With r2SCAN, from the optical spectrum, we obtain for Zn3CoMg2 (space group R-3m) a Drude plasma frequency of 3.70 eV.
With r²SCAN, we obtain for PdTi2ZrO (space group Cmcm) (spin-orbit: if heavy) a ρ(300 K) for 8 nm × 8 nm wire (r2SCAN, SOC-corrected where applicable) of 63.9 μΩ·cm.